Calculated properties

[PBEsol on r2SCAN+rVV10 geometries] unsupported (0001) nanosheet of 6 cation layers taken from the wurtzite polymorph of ZnO (P6_3mc), 2×2 cell of 36 Å², 1 O²⁻ adsorbed on the positive-polarization face and 1 O²⁻ vacancies on the negative-polarization face (remark: not checked against measurements; unsure, as the film's gap is nearly or fully closed in r2SCAN+rVV10; the bare film is only metastable): energy change from the bare film (per pair of charges put on the faces, negative if favorable) = -0.929 eV
[rev-vdW-DF2] clean Ag(111) single-crystal surface, ordered monolayer of the thiol C11H25NS (R-SH → RS* + ½ H2, R = 11-aminoundecyl), packing density 4.63 molecules/nm², 1 per supercell (remark: not checked against measurements; without the metal adatoms that real thiolates bind): reaction energy per molecule (from the uncoated surface and the gas, negative if favourable) = -1.67 eV, reaction energy per area (from the uncoated surface and the gas, negative if favourable) = -7.7 eV/nm²